First-principles data

With r²SCAN, we obtain for SrAlSbO4 (Pccn) a mass density of 4.54 g/cm³, a signed distance to the hull of all other phases (positive above) of 84 meV/atom and an E_coh per atom of 5.35 eV/atom.

Calculations on HfTi2Se4 (Pnnm, no. 58) with r²SCAN+rVV10 yield a formation energy of -1.32 eV/atom.